We ran r2SCAN+rVV10 on SrAg2Sn2Te4 [R-3m] and found that its formation energy is -0.6 eV/atom.